We ran r²SCAN on antiperovskite La<sub>3</sub>AlN in Pm-3m (face: (1 1 0), rich: La) and found that its minimum surface energy among (110) terminations at the La-rich end of the chemical potential range is 0.88 J/m2.